We ran DFT (PBEsol) on C solute at the Σ9(114)[1-10] STGB in fcc Rh (solute coverage of one atom per 1.23 nm²) (remark: the same calculation in r2SCAN missed its lab check) and found that its minimum segregation energy over all sites, relative to an interstitial site in bulk Rh (negative if bound) is -0.55 eV.

We ran r2SCAN+rVV10 on isolated K atom on substrate-free 1H-MoS2 single layer with two side-by-side through-thickness S divacancies (landing site, 77 atoms in the sheet supercell) and found that its E_HOMO − E_vac (atom side) is -4.87 eV and its LUMO energy relative to the vacuum level on the atom's side is -4.27 eV.

We ran DFT-LDA on Mn solute at the (10-11)[1-210] STGB in hcp Ru (substitutional at Ru site, 2.53 solute atoms/nm²) (remark: the functionals differ on the solute's moment) and found that its magnetic moment of the Mn solute is 0.36 μ_B.

When wurtzite ZnO with Na on 8.33% of the cation sites and Y on 8.33% of the cation sites (stress-free, one quasi-random Zn40Na4Y4O48 cell) is calculated with DFT-LDA (remark: not checked against measurements), the longitudinal acoustic velocity along c (open circuit) is 5.92 km/s.

When one Cl atom replacing one O atom in amorphous Ga-Zn oxide (Ga:Zn atomic ratio 1:1) (charge +1, as a chloride ion, with Cl bonded to Ga at 2.33 Å, Ga at 2.37 Å, Zn at 2.44 Å) is calculated with DFT (r2SCAN) (remark: a learned potential made the glass), the harmonic wavenumber of the highest localised defect vibration (host immobilised) is 288 cm^-1 and the Bader charge of that Cl is -0.62 e.

When an In atom (neighbours O at 2.07, 2.08, 2.09, 2.14 and 2.26 Å; nearest metal Zn at 2.95 Å) in amorphous InGaZnO4 cooled from the melt at 270 K/ps (quenched structure 2, no defects) is calculated with LAK ΔSCF on r2SCAN geometries (remark: not checked against measurements; a learned potential made the glass), the ΔEB(In 3d) with respect to the pristine-film In average is -0.08 eV.

When a monovacancy adjacent to a substitutional Te impurity (VSi–TeSi) in silicon (spin-polarized, total moment 1 μB at charge state -1 and 0 μB at charge state -2) is calculated with HISS (remark: it has rearranged away from the named sites), the generalized coordinate change ΔQ, charge states -1/-2 is 10.09 amu^½ Å and the largest atom displacement on changing charge state, -1/-2 is 0.83 angstrom.

When a 3-atom Sn cluster on monolayer MoS2 (lowest form found, unreacted with the surface) is calculated with rev-vdW-DF2 (remark: the same calculation in r2SCAN+rVV10 missed its lab check; the program warned about an electronic state), the average binding energy per atom of the supported cluster, free-atom reference (positive = bound) is 2.34 eV.